First-principles data

[PBE] cubic SrZrO3: lowest q = 0 optical phonon frequency ν_opt (minus sign if imaginary) = -68.36 cm^-1
[SevenNet-0 (machine-learned potential)] Fe2MnNi5 (Pmmm, #47): lowest q = 0 optical phonon frequency ν_opt (minus sign if imaginary) = 113.5 cm^-1